Crystal & Symmetry & Case & Method & Remark & Mean electron effective mass [m_e] \\
\hline
lithium aluminum diselenide & #122 & -0.8% [100] uniaxial strain & DFT (LDA) & - & 0.39 \\
trigonal strontium metaniobate (SrNb$_2$O$_6$) & P$\bar{3}$1m & -1.6% biaxial strain in the (0001) plane & DFT-HSE06 & - & 1.38 \\
CaTiCl5 & C2/c & - & HISS & doubtful & 2.53 \\
Sr2Al2O5 & Immm & - & DFT-r2SCAN & - & 0.50 \\
Cs2YScSe4 & P-3m1 & - & DFT-r2SCAN & - & 0.65 \\
chalcopyrite AGSe & - & +0.75% shear strain between [110] and [001] & DFT-r2SCAN & - & 0.10 \\
trigonal ordered Mg$_{0.5}$Cd$_{0.5}$S & P3m1 & - & DFT (LDA) & - & 0.18 \\
carbon dioxide-III & Cmce & at 6 GPa & rev-vdW-DF2 & - & 1.21 \\
monoclinic Sr$_2$CPNIBr & Pm & on the lattice of Ba2CPNIBr & DFT-PBEsol & - & 0.51 \\
trigonal SrAl$_2$SnO$_6$ & P$\bar{3}$m1 & - & vdW-DF3-opt2 & - & 0.37 \\
triclinic C$_{10}$H$_7$F$_2$N$_3$O & P$\bar{1}$ & at 1.5 GPa & r2SCAN+rVV10 & doubtful & 8.62 \\
monoclinic AlNbO4 & C2/m & +4.5% shear strain between [100] and [010] & DFT-r2SCAN & doubtful & 1.38 \\